{"compound": "scheelite-type KTcO4", "space_group": "I41/a", "system": "-0.8% biaxial strain in the (001) plane", "method": "rSCAN", "strain energy [meV per atom]": 0.474, "avg. in-plane stress (+ = tension) [GPa]": -0.372}
{"compound": "Si4Ge3Sn", "space_group": "Amm2", "system": "at 1 GPa", "method": "PBEsol", "average volume per atom [Å3/atom]": 22.3}